{"compound": "gas-phase dissociative electron attachment e⁻ + SnH2Me → SnHMe + H⁻", "method": "ωB97M-V//ωB97X-D3(BJ)", "remark": "not checked against measurements", "reaction threshold energy from thermochemistry at 0 K [eV]": 1.24}
{"compound": "diamond cubic silicon", "space_group": "Fd3̄m", "system": "Ge_Si, neutral, 1e20 defects/cm³, 300 K, relaxation-time approximation", "method": "r2SCAN + T-matrix and Boltzmann transport", "remark": "this method missed its lab check", "ν at 50% cumulative κL [THz]": 1.8, "phonon mean free path (MFP) at which cumulative κ reaches 50% of the total [nm]": 1100}
{"compound": "O(2×2)/Ru(0001) surface with hcp-site O at 1/4 ML coverage", "system": "surface Ru atom (bonded to 9 Ru, and to F of the adsorbate; 1.2 Å below the adsorbate-free surface's top heavy atom) beside intact adsorbed BF3, coverage 0.99 per nm²", "method": "r2SCAN+rVV10", "length of the shortest ruthenium–ruthenium bond [angstrom]": 2.57, "Ru-Ru bond length (max) [angstrom]": 2.75, "r(Ru_surf–F_ads) [angstrom]": 2.27}
{"compound": "one potassium atom on an unsupported 1T-phase ZrS₂ monolayer with one sulfur vacancy on the upper side", "method": "rev-vdW-DF2 on r2SCAN+rVV10 geometries", "remark": "not checked against measurements", "through-layer migration barrier for an atom landing on the upper face, relative to its landing site [eV]": 3.59, "crossing barrier from the lower face to the upper face, with the landed adatom as initial state [eV]": 3.82, "energy barrier for passing through the monolayer from its lowest-energy site [eV]": 3.86}
{"compound": "scandium monosilicide", "space_group": "Cmcm", "system": "(100) face, axes: 4.0 × 9.9 × 3.7 Å", "method": "r2SCAN+rVV10//rev-vdW-DF2", "remark": "not checked against measurements", "WF [eV]": 3.8}
{"compound": "a-Al₂O₃ with an OH site density of 7.2 sites/nm²", "system": "reaction MoOF4 → MoOF3* + F* at a full inhibitor layer of (dimethylamino)trimethylsilane (bound by SiMe3(NMe2) + H* → SiC3H9* + C2H7N; 2.7 per nm²), less one molecule per cell,, 1.11 nm² cell, gas at 10 Pa", "method": "transition-state theory on r2SCAN+rVV10", "remark": "not checked against measurements; no saddle was found; one patch of a glass that a learned potential made; the product can fall back, so it assumes a further step that takes 1 s; the products lie above the transition state; the slab has a lower form; with estimated vibrations", "common logarithm of the net per-site reaction rate in s⁻¹ at 250 °C, competition from other reactions ignored": -4.8, "common logarithm of the net per-site reaction rate in s⁻¹ at 400 °C, competition from other reactions ignored": -6.3, "common logarithm of the net per-site reaction rate in s⁻¹ at 550 °C, competition from other reactions ignored": -7.7}
{"compound": "CF3 adsorbed on Si0.5Ge0.5(100)-(2×1), with one H on each dimer atom", "system": "coverage 0.82 per nm², reacted: CHF3 (with H from the surface, unbound)", "method": "r2SCAN+rVV10", "remark": "not checked against measurements; one random arrangement of the alloy; other products may be lower", "energy of reactive adsorption from the gas phase, negative for exothermic adsorption [eV]": -1.65}
{"compound": "amorphous InGaZnO4 (cooled at 270 K/ps)", "system": "O atom (bonded to 1 In, 1 Ga and 2 Zn; 3.93 Å from the defect) at interstitial H (charge -1; as a hydroxyl; nearest metals Ga at 2.6 Å, Zn at 2.6 Å, Ga at 2.7 Å, Zn at 2.7 Å and In at 3.0 Å)", "method": "r2SCAN meta-GGA", "remark": "not checked against measurements; a learned potential made the glass; it may ionize in a larger cell; metals trap two of the electrons, and in HSE06 such forms are almost never as stable as charge +1; includes a lasting rearrangement of the glass; without the cell's charged background, about 0.2 eV higher per unit of positive charge; with the core hole its sign may differ", "initial-state oxygen 1s core-electron binding energy minus its mean value in the film without defects [eV]": 0.31, "initial-state oxygen 1s core-electron binding energy minus that of the same atom without the defect [eV]": -0.53}
{"compound": "gas-phase dissociative ionization e⁻ + Sn(NEtMe)2 → Sn(NEtMe) + NEtMe⁺ (rearranged) + 2 e⁻", "method": "PBE0-D3(BJ)//ωB97X-D3(BJ)", "remark": "not checked against measurements", "reaction threshold energy from thermochemistry at 0 K [eV]": 7.69}
{"compound": "oxygen vacancy with incorporated sulfur near the interface between amorphous Al₂O₃ and the amorphous InGaZnO₄ beneath it", "system": "6.4 Å into the amorphous InGaZnO4 from interface 1", "method": "r2SCAN meta-GGA", "remark": "one site in one model; the glass itself may hold the carrier; its depth differs with its charge; the same calculation in HSE06 missed its lab check", "thermodynamic transition level ε(+2/0) relative to the valence band maximum of amorphous InGaZnO₄ [eV]": 1.21}
{"compound": "amorphous-phase SiO₂", "system": "reaction Si-O + H2S → Si-SH + H-O of one molecule with one Si-O bond, at one 1.62 Å bond picked as typical, with the attacked Si bonded to 4 O, and the leaving O to 2 Si at an angle of 128° to the bond", "method": "PBE0-D3(BJ) on r2SCAN+rVV10 geometries", "remark": "barely checked against measurements; a learned potential made the glass; probably about 0.2 eV too low, to judge by coupled cluster on molecules", "TS energy (relative to the isolated molecule and bare glass) [eV]": 1.94, "ETS − E(lowest state of the molecule beside the bond) [eV]": 1.45}
{"compound": "reaction Ni(Cp)* + O* → Ni* + cyclo[CH(O)CHCHCHCH]* on Ni(111)", "method": "harmonic transition-state theory on rev-vdW-DF2", "remark": "this method missed its lab check on barriers; the path may rise further; only an estimate, as no saddle converged", "base-10 logarithm of the per-site forward rate constant in s⁻¹ at 200 °C and unit coverages": -3.9, "base-10 logarithm of the per-site forward rate constant in s⁻¹ at 300 °C and unit coverages": -1.2, "base-10 logarithm of the per-site forward rate constant in s⁻¹ at 400 °C and unit coverages": 0.6, "log10 of the reverse rate constant in s⁻¹ at 300 °C, per site at unit coverages": 10.4}